* reaction Ru(cymene)(chd)* → Ru(chd)* + cymene* on Ru(0001) precovered with 5.7 NH per nm², 1.59 nm² cell, chd: 1,3-cyclohexadiene, cymene: p-cymene: harmonic transition-state theory on RPBE//rev-vdW-DF2 (remark: the path may rise further; only an estimate, as no saddle converged; may be too fast, as any rise to the separated fragments isn't counted; the reactant is unbound in this method, so this means little) log10 of the forward rate constant in s⁻¹ (200 °C) -10.0, log10 of the forward rate constant in s⁻¹ (300 °C) -6.1, log10 of the forward rate constant in s⁻¹ (400 °C) -3.5
* SiH3CH3* → SiH2CH3* + H* on Cl-precovered Co/Si-terminated CoSi(100) (8.5 Cl/nm²), supercell area of 1.17 nm²: harmonic transition-state theory on optB88-vdW//rev-vdW-DF2 (remark: the same calculation in rev-vdW-DF2 missed its lab check on clean surfaces' barriers; the surface itself rearranges) log10 of the forward rate constant in s⁻¹ (200 °C) -1.9, log10 of the forward rate constant in s⁻¹ (300 °C) 0.2, log10 of the forward rate constant in s⁻¹ (400 °C) 1.7, log10 of the reaction probability per collision from the gas (300 °C, if the layer doesn't block it) -11.5
* Al(CH3)ClF* fragmentation step giving AlClF* + CH3* on a RuAl(110) slab with an Al/Ru mixed termination: harmonic transition-state theory on r2SCAN+rVV10//rev-vdW-DF2 (remark: the same calculation in rev-vdW-DF2 missed its lab check on barriers; the slab's lower magnetic state isn't used) log10 of the forward rate constant in s⁻¹ (200 °C) 11.3, log10 of the forward rate constant in s⁻¹ (300 °C) 11.5, log10 of the forward rate constant in s⁻¹ (400 °C) 11.6, log10 of the backward rate constant in s⁻¹ (300 °C, per site at unit coverages) 10.1, log10 of the reaction probability per collision from the gas (300 °C) 0.0
* reaction Rh(C2H4)2(acac)* → Rh(C2H4)(acac)* + C2H4* on Rh(111) precovered with 11.4 Al per nm², 1.57 nm² cell, acac: acetylacetonate: harmonic transition-state theory on r2SCAN+rVV10//rev-vdW-DF2 (remark: the same calculation in rev-vdW-DF2 missed its lab check on clean surfaces' barriers; the surface itself rearranges; it may split as it lands; the layer has a lower arrangement that the search missed; the barrier may be far too high, as the path may not begin at the reactant's lowest pose; the energy of spin polarization is rev-vdW-DF2's; the search may have missed a lower arrangement of the layer; the slab's lower magnetic state isn't used; may be too fast, as any rise to the separated fragments isn't counted) log10 of the forward rate constant in s⁻¹ (200 °C) 1.2, log10 of the forward rate constant in s⁻¹ (300 °C) 3.5, log10 of the forward rate constant in s⁻¹ (400 °C) 5.1